{"compound": "ZrVSi2O7", "space_group": "#5", "system": "neutral Cu interstitial defect, calculated in a cell of 33 atoms", "method": "PBEsol", "total spin moment ms of the cell [μ_B]": 7.999, "maximum atom-resolved spin moment [μ_B]": 2.485}
{"compound": "Co2FeSi", "space_group": "Fm-3m", "system": "Pd substituting for Fe, 1 in 8", "method": "WC", "remark": "doubtful", "total spin moment ms of the cell [μ_B]": 37.8}
{"compound": "ZrSSe", "space_group": "#6", "system": "substitutional Nb impurity at the Zr site (next to 4 S and 2 Se), substituted fraction x = 1/8", "method": "PBEsol", "remark": "doubtful", "total spin moment ms of the cell [μ_B]": 0.997, "maximum atom-resolved spin moment [μ_B]": 0.688}
{"compound": "ordered InP0.875Sb0.125", "space_group": "#160", "system": "neutral missing In atom (site 1 of 8), calculated in a cell of 48 atoms", "method": "r2SCAN", "remark": "doubtful: the moment doesn't fit the electron count, so bands are partly filled on this k-mesh", "total spin moment ms of the cell [μ_B]": 2.111, "maximum atom-resolved spin moment [μ_B]": 0.464}
{"compound": "hexagonal Ga2S3", "space_group": "P61", "system": "Bi substituting for S (site 3 of 3), 1 in 18", "method": "r2SCAN", "total spin moment ms of the cell [μ_B]": 1, "maximum atom-resolved spin moment [μ_B]": 0.309}
{"compound": "stannite Cu2HgSiTe4", "system": "substitutional Hf impurity at the Hg site, substituted fraction x = 1/5", "method": "r2SCAN+D3(BJ)", "remark": "doubtful", "total spin moment ms of the cell [μ_B]": 0.500, "maximum atom-resolved spin moment [μ_B]": 0.308}
{"compound": "Ga2S2Te", "space_group": "#109", "system": "substitutional Pd impurity at the Ga site, substituted fraction x = 1/12", "method": "PBEsol+SOC", "total spin moment ms of the cell [μ_B]": 0.988, "maximum atom-resolved spin moment [μ_B]": 0.299, "largest orbital moment magnitude on any atom [μ_B]": 0.037}
{"compound": "Fr2PtH4", "space_group": "#139", "system": "neutral missing H atom, calculated in a cell of 28 atoms", "method": "r2SCAN", "total spin moment ms of the cell [μ_B]": 1, "maximum atom-resolved spin moment [μ_B]": 0.119}
{"compound": "Mg2Zn6S7Se", "space_group": "#6", "system": "substitutional As impurity at the S site (site 1 of 7), substituted fraction x = 1/14", "method": "r2SCAN+D3(BJ)-ATM", "remark": "doubtful", "total spin moment ms of the cell [μ_B]": 0.333, "maximum atom-resolved spin moment [μ_B]": 0.125}
{"compound": "Ba5B4O10F2", "space_group": "C2/c", "system": "Be substituting for B (site 2 of 2), 1 in 8", "method": "LDA", "total spin moment ms of the cell [μ_B]": 1, "maximum atom-resolved spin moment [μ_B]": 0.407}
{"compound": "beta-trigermanium tetranitride", "system": "substitutional Cu impurity at the Ge site, substituted fraction x = 1/18", "method": "r2SCAN", "total spin moment ms of the cell [μ_B]": 3, "maximum atom-resolved spin moment [μ_B]": 0.857}
{"compound": "KVCl6", "space_group": "#216", "system": "substitutional W impurity at the vanadium site, substituted fraction x = 1/4", "method": "HSE06", "total spin moment ms of the cell [μ_B]": 1, "maximum atom-resolved spin moment [μ_B]": 0.350}
{"compound": "4Hb-TaSe2", "space_group": "P63/mmc", "system": "V substituting for Ta (site 2 of 2), 6.25% V", "method": "r2SCAN+D3(BJ)", "remark": "doubtful", "total spin moment ms of the cell [μ_B]": 5.728}
{"compound": "BaCuPS4", "space_group": "#82", "system": "neutral missing P atom, calculated in a cell of 28 atoms", "method": "mTASK", "total spin moment ms of the cell [μ_B]": 1, "maximum atom-resolved spin moment [μ_B]": 0.244}
{"compound": "β-NaFeO2-type magnesium silicon nitride", "system": "substitutional Se impurity at the N site (site 1 of 2), substituted fraction x = 1/16", "method": "AM05", "total spin moment ms of the cell [μ_B]": 1, "maximum atom-resolved spin moment [μ_B]": 0.062}
{"compound": "InAl5P5Sb", "space_group": "Cm", "system": "neutral P vacancy (site 3 of 5), 36-atom cell", "method": "PBEsol", "remark": "doubtful: the k-mesh, or the interpolation on it, may be too coarse", "total spin moment ms of the cell [μ_B]": 0.442, "maximum atom-resolved spin moment [μ_B]": 0.029}
{"compound": "strontium calcium orthosilicate", "space_group": "#11", "system": "substitutional Sb impurity at the Si site, substituted fraction x = 1/4", "method": "revTPSS", "total spin moment ms of the cell [μ_B]": 1, "maximum atom-resolved spin moment [μ_B]": 0.200}
{"compound": "Ruddlesden-Popper K3Ni2F7", "system": "substitutional Cs impurity at the K site (9-fold site), substituted fraction x = 1/6", "method": "r2SCAN", "remark": "not the ground state", "total spin moment ms of the cell [μ_B]": 8, "maximum atom-resolved spin moment [μ_B]": 1.776}
{"compound": "Hf2S2SeTe", "space_group": "#6", "system": "substitutional Nb impurity at the Hf site (next to 2 S, 2 Se and 2 Te), substituted fraction x = 1/8", "method": "PBEsol", "remark": "doubtful", "total spin moment ms of the cell [μ_B]": 0.289, "maximum atom-resolved spin moment [μ_B]": 0.205}
{"compound": "spinel nickel orthogermanate", "system": "substitutional Zn impurity at the Ge site, substituted fraction x = 1/4", "method": "mBJ", "total spin moment ms of the cell [μ_B]": 14, "maximum atom-resolved spin moment [μ_B]": 1.745}
{"compound": "La2STe2", "space_group": "#36", "system": "substitutional Sb impurity at the Te site (10-fold site), substituted fraction x = 1/12", "method": "PBEsol", "total spin moment ms of the cell [μ_B]": 1, "maximum atom-resolved spin moment [μ_B]": 0.362}
{"compound": "K3AuSe2", "space_group": "#167", "system": "neutral Se antisite on the Au site, calculated in a cell of 24 atoms", "method": "HSE06", "total spin moment ms of the cell [μ_B]": 1}
{"compound": "CaMnF6", "space_group": "#149", "system": "neutral Ar interstitial defect, calculated in a cell of 24 atoms", "method": "PBEsol", "total spin moment ms of the cell [μ_B]": 9, "maximum atom-resolved spin moment [μ_B]": 2.465}
{"compound": "Cs6Tl3Ti3Br16Cl2", "space_group": "#107", "system": "two widely spaced dopants", "method": "PBEsol", "total spin moment ms of the cell [μ_B]": 3, "maximum atom-resolved spin moment [μ_B]": 0.881, "pair interaction energy E_int (negative values indicate attraction) [eV]": -0.004}
{"compound": "Ce2NiGa10", "space_group": "I4/mmm", "system": "neutral Ga vacancy (site 2 of 4), 26-atom cell", "method": "BEEF-vdW", "remark": "doubtful", "total spin moment ms of the cell [μ_B]": 3.423}
{"compound": "L12 Pt3Sn", "system": "substitutional Ni impurity at the Sn site, substituted fraction x = 1/8", "method": "r2SCAN+rVV10", "remark": "doubtful", "total spin moment ms of the cell [μ_B]": 2.315}
{"compound": "CsK2InCl6", "space_group": "#146", "system": "substitutional Ba impurity at the K site (site 2 of 2), substituted fraction x = 1/6", "method": "mTASK", "total spin moment ms of the cell [μ_B]": 1, "maximum atom-resolved spin moment [μ_B]": 0.447}
{"compound": "Mg7NiO8", "space_group": "#123", "system": "neutral missing Mg atom (site 1 of 4), calculated in a cell of 32 atoms", "method": "r2SCAN", "total spin moment ms of the cell [μ_B]": 2.002, "maximum atom-resolved spin moment [μ_B]": 1.186}
{"compound": "PbFe2HfO6", "space_group": "#38", "system": "substitutional H impurity at the O site (next to 1 Fe and 1 Hf), doped with 5.56% hydrogen", "method": "r2SCAN", "remark": "not the ground state", "total spin moment ms of the cell [μ_B]": 29, "maximum atom-resolved spin moment [μ_B]": 3.827}
{"compound": "Pt2SSe3", "system": "In substituting for Pt (next to 6 Se) in a sheet, 1 in 12", "method": "r2SCAN+rVV10", "remark": "doubtful: the moment doesn't fit the electron count, so bands are partly filled on this k-mesh", "total spin moment ms of the cell [μ_B]": 0.887, "maximum atom-resolved spin moment [μ_B]": 0.104}
{"compound": "Ba3SrNb2O9", "space_group": "P-3m1", "system": "Cl substituting for O (6-fold site), 1 in 18", "method": "optB88-vdW", "remark": "doubtful", "total spin moment ms of the cell [μ_B]": 0.366, "maximum atom-resolved spin moment [μ_B]": 0.106}
{"compound": "copper(II) orthovanadate", "space_group": "#14", "system": "substitutional Se impurity at the O site (site 2 of 4), substituted fraction x = 1/16", "method": "r2SCAN", "remark": "not the ground state", "total spin moment ms of the cell [μ_B]": 5.999, "maximum atom-resolved spin moment [μ_B]": 0.671}